DFT results

| formula | space group | case | theory | result |
|---|---|---|---|---|
| Ba₂ScO₄ (barium scandium oxide) | I4/mmm, #139 | (001) surface plane, film thickness 19.8 Å | HSE06 | WF 4.76 eV |
| TiNb₂Si₂ (titanium niobium silicide) | P4/mbm, #127 | (101) surface plane, film thickness 9.2 Å | PBEsol | near-Fermi-level density of states (DOS, window half-width ≈ 0.2 eV) 0.572 states/eV per atom |